Hg<sub>2</sub>SnS [P2<sub>1</sub>/m] by r2SCAN+rVV10 => mean interband ε2 from 800 to 2500 nm 14
Y<sub>4</sub>Bi<sub>2</sub>S<sub>9</sub> [P-3c1] by r2SCAN+rVV10 => calculated least direct gap 2.65 eV, calculated band gap with spin-orbit coupling 1.79 eV
LiMg<sub>14</sub>MnO<sub>16</sub> [Pmmm] by r2SCAN+U => magnetisation 0.16 T
RhNbO<sub>4</sub> [C2/m] by r2SCAN => electron mass (along b) 0.26 m_e, electron mass (at 3° from a) 2.5 m_e, electron mass (at 3° from the normal to the ab plane) 5.0 m_e
Pt8GaSi2 [C2/m] by r2SCAN => states at the Fermi level per eV per atom of its element (Pt 5d) 0.32, states at the Fermi level per eV per atom of its element (Ga 4s) 0.069, states at the Fermi level per eV per atom of its element (Ga 4p) 0.22, states at the Fermi level per eV per atom of its element (Si 3p) 0.20
NaCaPO<sub>4</sub> [Cmcm] by r2SCAN => distance to the next valence band 0.03 eV
Ta<sub>4</sub>BSe<sub>5</sub> [C2/m] by r2SCAN => field gradient Vzz (B) -0.46 ×10²¹ V/m², field gradient's asymmetry (B) 0.28, quadrupole coupling size (B) 0.447 MHz, highest NQR line (B) 0.226 MHz
HfTaC<sub>2</sub> [R-3m] by r2SCAN => elastic constant (C11) 579 GPa, elastic constant (C12) 140 GPa, elastic constant (C13) 162 GPa, elastic constant (C33) 556 GPa, elastic constant (C44) 237 GPa, elastic constant (C14) 28.9 GPa